Q: What does r2SCAN+U give for AgMnF3 in R3m?
A: The largest atom-resolved magnetic moment is 4.19 μB, the μ0M is 0.00 T and the energy advantage of parallel spin alignment over the best alternative arrangement is -31.4 meV per magnetic atom.

Q: What does DFT-PBE give for Sr2FeN2 in I4/mmm?
A: The net spin moment is 0.39 μB per atom.

Task: estimate the hybrid DFT (HSE06) result for cubic HfO2.
Answer: calculated band-gap energy 5.42 eV
Experimentally, HfO2 (phase not stated) has a band gap of 6.0 eV (gate dielectric).

Q: What does DFT (r2SCAN) give for SrLaNiO4 in I4mm?
A: The mass density is 6.42 g/cm³, the formation energy with respect to competing phases is -11 meV/atom, the cohesive energy is 5.76 eV per atom and the density of states at the Fermi level is 0.12 per eV per atom.